| crystal | symmetry | case | method | remark | result |
|---|---|---|---|---|---|
| cleavage of HBr* to Br* + H* on Mo(110) with a preadsorbed N adlayer of areal density 8.0 nm⁻² | - | 1.12 nm² cell | harmonic transition-state theory on r2SCAN+rVV10//rev-vdW-DF2 | the same calculation in rev-vdW-DF2 missed its lab check on clean surfaces' barriers; the layer rearranges into a higher form than its reference, and a lower one may exist; the barrier may be far too high, as the top wasn't joined to the reactant; no saddle, as the path falls straight to the products | log10 of the forward rate constant in s⁻¹ (200 °C) 8.6; log10 of the forward rate constant in s⁻¹ (300 °C) 9.5; log10 of the forward rate constant in s⁻¹ (400 °C) 10.1; log10 of the backward rate constant in s⁻¹ (300 °C, per site at unit coverages) -1.8 |
| single Rh adatom on Rh(111) with the in-plane lattice compressed by 3% in both directions | - | - | PBEsol | the same calculation in r2SCAN+rVV10 missed its lab check on metal adatoms | adsorption energy from the free atom (negative if bound) -4.939 eV |
| alpha-quartz SiO₂ | - | technetium substitutional on silicon, charge +2, spin 1/2, about C2 symmetry, nucleus: O with 1 Si at 1.74 Å and 1 Tc at 1.74 Å, 1.74 Å from the atom with the most spin, mean of 2 alike | DD-PBE0 on HSE06 geometries | - | isotropic ¹⁷O hyperfine coupling a -11.5 MHz; axial ¹⁷O hyperfine coupling b (A∥ = a + 2b) -20.7 MHz; quadrupole coupling eQVzz/h of ¹⁷O -4.93 MHz; net spin on the atom (in its Voronoi cell) 0.093 electrons |
| bare Cu(111) surface | - | reaction [C4H9S]* + MoO2Cl2 → Cl* + [C4H9S]MoO2Cl at a full inhibitor layer of butanethiol (bound by BuSH → C4H9S* + ½ H2; 6.1 per nm²), 1.48 nm² cell, gas at 10 Pa | transition-state theory on optB88-vdW//r2SCAN+rVV10 | not checked against measurements; a lower path may exist; from a constrained structure, not a true saddle; with estimated vibrations | log10 of the net rate per site in s⁻¹, ignoring competing reactions (250 °C) -17.4; log10 of the net rate per site in s⁻¹, ignoring competing reactions (400 °C) -13.6; log10 of the net rate per site in s⁻¹, ignoring competing reactions (550 °C) -11.2 |
| amorphous InZnO_x (In/Zn = 1/3) | - | H atom (neighbours Zn at 1.63 Å (which has 3 O), Zn at 1.73 Å (3 O); nearest O at 2.50 and 2.60 Å) at interstitial H (charge -1; as H on metal; nearest metals Zn at 1.6 Å, Zn at 1.7 Å, Zn at 2.6 Å, Zn at 2.6 Å and Zn at 2.8 Å) | LAK on r2SCAN geometries | such values missed their lab check, which had only other elements; a learned potential made the glass; usually not the lowest form at this charge; includes a lasting rearrangement of the glass | quadrupole coupling C_Q of ²H 0.058 MHz; field-gradient asymmetry η 0.50 |
| dissociation of adsorbed CH₃C(CH)CH₃ into adsorbed CH₃C(C)CH₃ and H on Ru(0001) | - | - | harmonic transition-state theory on RPBE//rev-vdW-DF2 | - | log10 of the forward rate constant in s⁻¹ (200 °C) 12.9; log10 of the forward rate constant in s⁻¹ (300 °C) 13.0; log10 of the forward rate constant in s⁻¹ (400 °C) 13.1; log10 of the backward rate constant in s⁻¹ (300 °C, per site at unit coverages) 7.5 |
| beta-Ga₂O₃ | #12 | oxygen monovacancy adjacent to hydrogen at an interstitial site, on the O site with 4 Ga neighbours at a mean 2.01 Å, net spin 0 μB at charge +3 and 1 μB at charge +2, in a metastable form at charge +2 | HSE06 | one charge is never the lowest (negative U); the pair isn't bound at some charges; the host also self-traps holes; such values missed their lab check | emission width at 0 K (hole capture at charge +2) 0.45 eV |
| the Ru vacancy on Al/Ru-terminated CsCl-type RuAl(110) | - | ideal cut | PBEsol | the same calculation in r2SCAN missed its lab check on pure metals' adatoms; uses lower magnetic states in which it wasn't relaxed | migration barrier (along [001]) 1.78 eV; activation energy of diffusion, formation plus migration (along [001], stoichiometric crystal at 300 °C) 2.19 eV; migration barrier (across [001]) 1.81 eV; activation energy of diffusion, formation plus migration (across [001], stoichiometric crystal at 300 °C) 2.22 eV |
| Ag6 cluster adsorbed on the bare TiN(111) surface with Ti termination | - | unreacted with the surface | RPBE | the same calculation in r2SCAN+rVV10 missed its lab check; a larger cell may hold a lower, longer shape; the slab's magnetism may be an artefact | energy of the heaped or upright form less the flat-lying form 0.89 eV |
| orthorhombic antipolar HfO₂ (space group No. 61, Pbca) containing uncompensated oxygen vacancies on 1.56% of the O sublattice | - | clamped to the polar phase's (111) plane at +2% biaxial strain, in its own lowest orientation, Hf32O63 cell | PBEsol | not checked against measurements | energy relative to the polar Pca21 film -7.7 meV per formula unit |
| an isolated pair of neutral Ne and Sb atoms | - | lowest electronic state found, the interaction energy over the bare nuclei's repulsion | scalar-relativistic r2SCAN | not checked against measurements | screening function (3 Å apart) 4.21e-05; screening function (3.25 Å apart) 1.72e-05 |
| gas-phase proton-transfer reaction SiCl(CH₃)₃ + N₂H₄ → Si(CH₃)₃(NHNH₂) + HCl | - | - | transition-state theory with Eckart tunneling on ωB97M-V//ωB97X-D3(BJ) | this method missed its lab check on rates | log10 of the reaction probability per collision (100 °C, high-pressure limit) -15.5; log10 of the reaction probability per collision (200 °C, high-pressure limit) -13.4; log10 of the reaction probability per collision (300 °C, high-pressure limit) -12.0; log10 of the reaction probability per collision (400 °C, high-pressure limit) -11.0 |
| bilayer van der Waals heterostructure of PtS₂ on GaS in the antiparallel AbbA BaC configuration | - | sites lettered from the bottom, anions in capitals, strained to a common lattice | LDA | not checked against measurements | valence band maximum relative to the vacuum above -6.142 eV; conduction band minimum relative to the vacuum above -4.747 eV |
| Al(111)/wz-Al₀.₆₇Sc₀.₃₃N(0001)/Al(111) heterostructure under short-circuit conditions | - | 8 cation planes thick, ordered alloy with zigzag chains of the rarer cation, fcc Al strained to fit the film, abrupt single-domain model, with 2/3 N added for each outermost cation at its top interface, polarized toward the top interface | TASK on r2SCAN+rVV10 geometries | not checked against measurements; an electrode reconstructed | out-of-plane electric field in the film (negative if it opposes the polarization) 0.3 MV/cm |
| low-density a-InGaZnO₄ model with ρ = 4.75 g·cm⁻³ | - | O atom (bonded to 2 Ga and 1 Zn; 2.82 Å from the defect) at interstitial H (charge +1; as a hydroxyl; nearest metals Ga at 2.3 Å, Ga at 2.6 Å, In at 2.7 Å, Ga at 2.9 Å and Ga at 3.1 Å) | LAK on r2SCAN geometries | such values missed their lab check; a learned potential made the glass; includes a lasting rearrangement of the glass | quadrupole coupling C_Q of ¹⁷O 5.55 MHz |
| fluorinated m-HfO₂(1̄11) with 18.3 F/nm² | - | ligand transfer F* + SOCl2 → Cl* + SOFCl, which hands Cl to a top Hf atom (originally bonded to 5 F and 3 O), 1.31 nm² cell | r2SCAN+rVV10 | this method missed its lab check on barriers; a higher saddle may lie on the way; other bonds change too; the barrier may be largely the molecule's release from another site; the starting site has a lower form; the surface is metastable, as it has a lower form | activation barrier (from the adsorbed state) 0.96 eV; transition-state energy (relative to the separated reactants) 0.24 eV; reverse barrier (from the adsorbed products) 0.06 eV; overall barrier (largest rise from any state to a later one, desorption included) 1.12 eV |
| gas-phase dissociation ZnCl2(OMe2) → ZnCl(OMe2) + Cl | - | - | ωB97M-V//ωB97X-D3(BJ) | not checked against measurements | bond dissociation energy at 0 K 4.67 eV |
| [TiO(CH₄N₂O)(OH)₂(H₂O)₂] in aqueous solution | - | distorted octahedral, singlet, ligand bound by 1 carbonyl O; ligand, in any protonation state: urea | B3LYP-D4/C-PCM with no outer waters | - | bond length from Ti to the ligand's carbonyl O 2.121 Å; bond length from Ti to oxo 1.671 Å; shortest bond length from Ti to hydroxide 1.897 Å; longest bond length from Ti to hydroxide 1.912 Å; shortest bond length from Ti to water 2.274 Å; longest bond length from Ti to water 2.511 Å |
| V_O in a-Ga-Zn-O (Ga:Zn = 5:1) | - | 174-atom sample no. 8 | HSE06 (relaxed in HSE06) | a learned potential made the glass; not checked against measurements; the RPA puts such levels lower in energy | transition level below conduction band (+2/0, between each charge's most stable site) 0.21 eV |
| a-Al₂O₃ with 7.2 F/nm² | - | ligand transfer F* + AlH(CH3)2 → H* + AlF(CH3)2, which hands H to a top Al atom (originally bonded to 2 O and 2 F), 1.11 nm² cell | r2SCAN+rVV10 | this method missed its lab check on barriers; no saddle was found; one patch of a glass that a learned potential made; the barrier may be largely the molecule's release from another site; the surface is metastable, as it has a lower form | activation barrier (from the adsorbed state) 1.73 eV |
| H interstitial in amorphous In-Ga-Zn-O (In:Ga:Zn = 2:1:2) | - | mean over sites | HSE06 (relaxed in HSE06) | a learned potential made the glass; not checked against measurements; leaves out levels buried in the valence band, so may be too shallow; some of its traps are shallow in r2SCAN, and may ionise in a larger cell | filled Kohn-Sham defect level relative to the conduction band minimum (charge -1, as a hydroxyl beside two trapped electrons) -0.83 eV |
| gaseous V(OH) | - | name: hydroxovanadium | ωB97X-D3(BJ) | - | V-O distance 1.816 Å |
| MoN | Pnma | H migration by the interstitial mechanism | RPBE on rescaled r2SCAN geometries | not checked against measurements | migration barrier for diffusion along [010] (without zero-point energy) 0.69 eV; migration barrier for diffusion along [010] (with zero-point energy from r2SCAN) 0.73 eV |
| antipolar Pbca phase of HfO₂ with Fe substituted on 12.5% of the cation sites and 3.12% of the O sites vacant for charge compensation | - | stress-free, one quasi-random Hf28Fe4O62 cell | r2SCAN | not checked against measurements; an electronic state is unsure | energy relative to the polar Pca21 phase -1.9 meV per formula unit |